Simulation summary

Q: What does PBEsol on rescaled r2SCAN geometries give for the Ti-H pair (Ti on Al's site and interstitial H) in Al in Fm-3m (108-site supercell) (remark: not checked against measurements; takes r2SCAN's k-mesh correction, which is too large for this functional)?
A: The E$_{b}$ of the most stable configuration found (E$_{b}$ > 0 for attraction) is 0.322 eV.

Task: estimate the HSE06 ΔSCF on r2SCAN geometries result for a vacancy of O next to a vacancy of O in Si2N2O in Cmc21 (charge 0, atom: N with 3 Si at 1.74 to 1.76 Å, 2.6 Å from the defect) (remark: such values missed their lab check).
Answer: E$_{B}$(N 1s) − E$_{B}$(N 1s, perfect crystal) -0.16 eV

Q: What does r2SCAN on r2SCAN+rVV10 geometries give for a free-standing (210) film of 3 cation layers cut from antipolar orthorhombic (Pbca) HfO2 (indexed on a 10.0 × 5.2 × 5.0 Å cell, bare) (remark: not checked against measurements)?
A: The ΔE$_{bulk}$ of the parent phase relative to the m-phase (P21/c) is 44.1 meV per cation.

Task: estimate the scalar-relativistic CCSD(T) result for an isolated system of one neutral silver atom and one neutral iodine atom (lowest-energy state found, classical scattering from the repulsive branch, as a function of c.m. collision energy) (remark: not checked against measurements; less sure, as one determinant describes the pair poorly).
Answer: elastic momentum-transfer cross section Q$_{m}$ at 300 eV 3.57 Å²

Q: What does RPBE give for Mo ad-cluster of 5 atoms on Cu(111) (without surface reaction) (remark: the same calculation in r2SCAN+rVV10 missed its lab check)?
A: The energy of the heaped or upright form less the flat-lying form is 0.15 eV.

Task: estimate the HSE06 on r2SCAN geometries result for a Ga atom (bonded to 5 O; 3.52 Å from the defect) at interstitial H (charge +1; as a hydroxyl; nearest metals Ga at 2.5 Å, Ga at 2.5 Å, Ga at 2.7 Å, Ga at 3.3 Å and Ga at 3.5 Å) in a-InGaO (In:Ga = 1:2) (remark: such values missed their lab check; a learned potential made the glass; the sign means little, as η is near 1).
Answer: ⁷¹Ga quadrupole coupling C_Q (eQV_zz/h) 23.2 MHz

Task: estimate the PBEsol result for interstitial O in a stack of monoclinic ZrO$_{2}$(010) between TiN(001) electrodes with 5.5 extra O per nm² (2.5 angstrom from the electrode's outer atomic plane at interface no. 1, 9.2×10¹³ per square centimetre) (remark: one site in one model; not checked against measurements).
Answer: defect formation energy for electrons exchanged with the electrode Fermi level, with respect to O$_{2}$ molecules -1.66 eV

Task: estimate the transition-state theory on r2SCAN+rVV10 result for MoO2Cl2 adsorbed on a full inhibitor layer of N,N-dimethylaniline (bound by PhNMe2 → C8H10N* + ½ H2; 2.0 per nm²), less one molecule per cell, on bare Mo(110) (1.54 nm² cell) (remark: not checked against measurements; with estimated vibrations).
Answer: k$_{B}$ T² d ln k$_{des}$/dT for molecular desorption at 400 °C 4.62 eV, log10(ν$_{des}$ / s⁻¹) for desorption of the intact molecule at 400 °C 18.2, decadic logarithm of the molecular desorption rate constant in s⁻¹ at 250 °C -26.4, decadic logarithm of the molecular desorption rate constant in s⁻¹ at 400 °C -16.4 and decadic logarithm of the molecular desorption rate constant in s⁻¹ at 550 °C -10.1

Task: estimate the DD-RSH-CAM result for the Ru$_\text{Nb}$ defect in B-Nb$_{2}$O$_{5}$ in C2/c, no. 15 (remark: less sure for a partly filled d or f shell; a charge may not be stable).
Answer: (2+/3+) CTL above the VBM 0.10 eV, (2+/3+) CTL below the CBM 4.87 eV, (+/2+) CTL above the VBM 1.56 eV, (+/2+) CTL below the CBM 3.41 eV, (0/+) CTL above the VBM 1.69 eV and (0/+) CTL below the CBM 3.28 eV

Q: What does r2SCAN+rVV10//rev-vdW-DF2 give for the reaction Al(CH3)(Cp)* → Al(Cp)* + CH3* on Al/Co-terminated CoAl(110) (remark: this method puts whole depositions too far uphill; the slab's lower magnetic state isn't used)?
A: The reaction energy relative to isolated adsorbed species, without coadsorbate interactions is 0.34 eV.

Q: What does PBEsol ΔSCF on r2SCAN+rVV10 geometries give for a surface O atom (bonded to Si, and to Hf of the adsorbate; 0.3 Å below the adsorbate-free surface's top heavy atom) beside the adsorbed product of the step O-HfCl(OH)2* + H2O → O-Hf(OH)3* + HCl (earlier: HfCl4 binds at O-H and loses Cl as HCl, then H2O replaces the grafted group's Cl with OH, releasing HCl (twice)) on α-cristobalite SiO2(101) with 4.9 single silanols per nm² (coverage 0.61 per nm²) (remark: its lab check passed, but had no case like this; the product may have lower forms)?
A: The E$_{B}$(O 1s) (adsorbate-free surface E$_{vac}$ = 0, calibrated to one experimental line) is 537.21 eV and the O 1s BE shift from the substrate signal is -0.73 eV.

Q: What does PBEsol on HSE06 geometries give for the Mn$_\text{Ga}$ defect in monoclinic InGaZnO$_{4}$ in P2/m, no. 10 (Ga and Zn ordered in rows, charge +1, spin 3/2, about Cs symmetry, nucleus: In with 6 O at 2.13 to 2.26 Å, 3.62 Å from the atom with the most spin, mean of 2 alike) (remark: the isotropic part lacks core polarization)?
A: The indium-115 isotropic HFC constant is 15.2 MHz and the ¹¹⁵In anisotropic HF coupling A$_{aniso}$ (A∥ = A$_{iso}$ + 2A_aniso) is 1.21 MHz.

Q: What does PBE0-D3(BJ) give for gaseous Si(iBu)(OMe)3?
A: The Si-C internuclear separation (center-ligand) is 1.857 Å, the shortest Si-O bond length (center to ligand) is 1.631 Å, the largest Si-O separation between central Si and a ligand O is 1.644 Å, the intrinsic atomic orbital charge on the central Si is 1.68 e and the q$_{Bader}$(Si), central atom is 3.16 e.

Q: What does r²SCAN give for a Zn atom (bonded to 3 O; 3.60 Å from the defect) at interstitial H (charge -1; as a hydroxyl; nearest metals In at 2.6 Å, Zn at 2.7 Å, In at 2.7 Å, In at 2.7 Å and In at 2.8 Å) in amorphous InGaZnO_x (In/Ga/Zn molar ratio 2/1/2) (remark: such values missed their lab check; a learned potential made the glass; it may ionize in a larger cell; metals trap two of the electrons, and in HSE06 such forms are almost never as stable as charge +1; includes a lasting rearrangement of the glass)?
A: The ⁶⁷Zn quadrupolar coupling constant C_Q is 54.9 MHz and the electric field gradient asymmetry parameter is 0.13.

Q: What does RPBE-D3//r2SCAN+rVV10 give for Sb(NMe2)3 adsorbed on hydroxylated α-Al2O3(0001), with 15.3 bridging OH per nm² (coverage 0.73 per nm², intact) (remark: not checked against measurements)?
A: The adsorption energy, defined as E(adsorbate/surface) − E(surface) − E(free adsorbate) is -0.92 eV.

Q: What does LAK on r2SCAN geometries give for a Zn atom (bonded to 5 O at 2.01 to 2.11 Å) in amorphous InGaZnO_x (In/Ga/Zn molar ratio 5/1/3) (quenched structure 3, no defects) (remark: such values missed their lab check; a learned potential made the glass)?
A: The ⁶⁷Zn quadrupolar coupling constant C_Q is 21.5 MHz.

Task: estimate the r2SCAN+rVV10 result for a gain peak (mostly the symmetric Si-H stretch of SiH3 bonded to Si) in the infrared difference spectrum (after less before, reacting groups only, field normal to the surface, 20 cm-1 line width) of the step Si2H6(g) → SiH3* + SiH3* (at an adatom and the nearest rest atom (bare Si and bare Si)) on clean Si(111)-2×2 with adatoms (slab model with a cell area of 1.5 nm²) (remark: not checked against measurements; this method's intensities are noisy on Si and Ge, and weak ones by twofold or more; the product may have lower forms).
Answer: height-matched single-line IR intensity gained per simulation cell 47 km/mol

Q: What does r²SCAN give for an O atom (bonded to 2 Ga and 1 Zn; 2.82 Å from the defect) at an O vacancy holding one H (charge +1; as H on metal; the missing O was bonded to 3 Ga; nearest metals Ga at 1.8 Å, Ga at 2.0 Å, Ga at 2.3 Å, Ga at 3.3 Å and Zn at 3.4 Å) in a-GaZnO (Ga:Zn = 2:1) (remark: not checked against measurements; a learned potential made the glass; without the cell's charged background, about 0.2 eV higher per unit of positive charge; with the core hole its sign may differ)?
A: The O 1s binding energy shift without final-state effects, relative to the O average in the defect-free film is -0.44 eV and the O 1s binding energy shift in the initial-state approximation, relative to the same atom without the defect is 0.08 eV.

Task: estimate the a collision-limit estimate on r2SCAN-D4//PBE0-D3(BJ) result for the gas-phase reaction P(tBu)3 → P(tBu)2 + tBu (remark: not checked against measurements).
Answer: log10 of the upper limit to the high-pressure-limit rate constant (s⁻¹) at 200 °C 1.7, log10 of the upper limit to the high-pressure-limit rate constant (s⁻¹) at 300 °C 5.1 and log10 of the upper limit to the high-pressure-limit rate constant (s⁻¹) at 400 °C 7.6

Q: What does B2GP-PLYP-D3(BJ)//ωB97X-D3(BJ) give for the gas-phase dissociation HfCp2Br2 → HfCpBr2 + Cp (remark: not checked against measurements)?
A: The 0 K bond dissociation energy is 4.21 eV.

Q: What does r²SCAN give for the O atom (of those within 4 Å) whose 1s level changes most at an O vacancy (charge +2) in a-InGaO (In:Ga = 3:1) (remark: such values missed their lab check; a learned potential made the glass; some sites include a lasting rearrangement of the glass)?
A: The average absolute ¹⁷O quadrupole coupling constant C_Q for 16 sites is 3.68 MHz, the 16-site minimum of the magnitude of C_Q = eQV_zz/h for O-17 is 1.80 MHz, the maximum absolute nuclear quadrupole coupling constant C_Q of oxygen-17 among 16 sites is 5.99 MHz, the spread (1 s.d.) in the absolute value of the nuclear quadrupole coupling constant C_Q of ¹⁷O among 16 sites is 1.37 MHz, the mean abs(C_Q) of ¹⁷O bonded to 2 In and 1 Ga (5 sites) is 4.78 MHz and the mean abs(C_Q) of ¹⁷O bonded to 3 In and 1 Ga (4 sites) is 2.33 MHz.

Q: What does CCSD(T)//ωB97X-D3(BJ) give for the gas-phase dissociative ionization e⁻ + WO(OH)2 → W(OH)2 + O⁺ + 2 e⁻ (remark: not checked against measurements; a ground state's spin is unsure)?
A: The thermochemical threshold at 0 K is 21.12 eV.

Q: What does r2SCAN+rVV10 on rev-vdW-DF2 geometries give for an ordered monolayer of the thiol C6H6S (R-SH → RS* + ½ H2, R = phenyl) on bare W(110) (4.04 molecules per nm², 2 per cell) (remark: this kind of calculation missed its lab check; such changes were mostly too negative)?
A: The Φ$_{coated}$ − Φ$_{uncoated}$ is -2.05 eV.

Task: estimate the LAK ΔSCF on r2SCAN geometries result for an In atom (with a share of the trapped electrons; neighbours O at 2.13, 2.17 and 2.25 Å; nearest metal Zn at 2.64 Å; 1.4 Å from the defect) at an O vacancy (charge 0; the missing O was bonded to 2 In and 2 Zn; nearest metals In at 1.4 Å, Zn at 2.2 Å, Zn at 2.6 Å, Zn at 2.6 Å and In at 2.7 Å) in amorphous InGaZnO_x (In/Ga/Zn molar ratio 5/1/6) (remark: not checked against measurements; a learned potential made the glass).
Answer: core-electron binding energy shift ΔCEBE of In 3d from the In mean in the defect-free film -0.23 eV

Q: What does rev-vdW-DF2 give for MoOCl$_{3}$(ads) → MoOCl$_{2}$(ads) + Cl(ads) on Si-terminated tetragonal MoSi$_{2}$(112) (remark: it probably has a faster way to split)?
A: The length of the breaking Mo-Cl bond in the transition state is 3.07 Å, the ν$_{imag}$ of the transition state (magnitude, slab frozen) is 53 cm⁻¹, the total net Bader charge of the adsorbed species in the TS geometry is -2.29 e and the zero-point vibrational energy correction to the forward reaction barrier is -0.01 eV.

Q: What does CCSD(T)//ωB97X-D3(BJ) give for gaseous TeH(OMe) (name: hydrido(methoxo)tellurium) (remark: not checked against measurements)?
A: The vertical ionization potential is 8.64 eV, the IP_ad is 8.34 eV, the EA_ad is 0.67 eV and the E(neutral) − E(anion) at the anion's equilibrium geometry is 1.51 eV.

Task: estimate the DD-r2SCAN result for N on Ge's site next to Si on Ge's site in diamond-cubic Ge in Fd-3m (net spin 0 μB at charge +1 and 1 μB at charge 0) (remark: a lower electronic state was found; one charge would lose its carrier to a band; such values missed their lab check).
Answer: vertical emission energy for recombination of a conduction band electron with the defect in charge state +1 0.49 eV and vertical optical ionization energy, hole to the valence band, initial charge state +1 0.22 eV

Q: What does r2SCAN+rVV10 give for zincblende Al$_{0.67}$Sc$_{0.33}$N with 12.5% In cation substitution (unstressed, disorder represented by a single Al$_{26}$Sc$_{16}$In$_{6}$N$_{48}$ quasirandom cell)?
A: The volume per cation site is 24.40 Å^3.

Task: estimate the LC-ωPBE-D3(BJ)/SMD//B3LYP-D4 result for the etch reaction of Si(SiH$_{3}$)F$_{2}$-SiH$_{3}$ with HF + HCl (silicon cluster model, Si-Si bond breaking, aqueous) (3 extra waters included explicitly, relative to the preassociated etchant at 1 M, direct path without adduct, other than the lowest found) (remark: this method missed its lab check).
Answer: overall free-energy barrier ΔG‡ (25 °C, largest climb from the reactants or any earlier minimum) 124.9 kJ/mol

Q: What does ωB97M-V/SMD//B3LYP-D4 give for the aqueous cleavage of the Si-As bond of SiH2(OH)-AsH2 (a cluster model of arsenic-doped silicon) by OH⁻ (3 further explicit waters, etchant at 1 mol/L, associative path) (remark: this method missed its lab check; in ωB97M-V/SMD it lies below a neighboring minimum, so is no barrier from that side)?
A: The G(TS2) − G(separated reactants) for the Si–As bond-breaking step at 25 °C is -3.4 kJ/mol.

Task: estimate the RPBE//r2SCAN+rVV10 result for the reaction Si2H6(g) → Si2H5* + H* (dissociative adsorption) at the two atoms of one dimer (bare Ge and bare Ge) on clean Si(001)-(2×1) whose top two atomic layers are Ge (2.36 nm² simulation cell) (remark: not checked against measurements).
Answer: adsorption energy prior to reaction, negative for binding 0.23 eV and reaction energy relative to the separated reactants -0.66 eV

Task: estimate the scalar-relativistic ωB97M-V result for an isolated system of one neutral yttrium atom and one neutral indium atom (lowest-energy state found, classical scattering from the repulsive branch, as a function of c.m. collision energy) (remark: not checked against measurements).
Answer: elastic momentum-transfer cross section Q$_{m}$ at 100 eV 5.27 Å², elastic momentum-transfer cross section Q$_{m}$ at 300 eV 3.25 Å², elastic momentum-transfer cross section Q$_{m}$ at 1000 eV 1.83 Å² and elastic momentum-transfer cross section Q$_{m}$ at 3000 eV 0.968 Å²